Simulation summary

hybrid DFT (HSE06) run on Mg3CdTe4 (space group P-43m), point defect Al_Cd, atomically ordered alloy finished: distance from the Al atom to its nearest neighbour, Te (charge +1) = 2.64 Å, displacement of the Al atom from the lattice site (charge +1) = 0.01 Å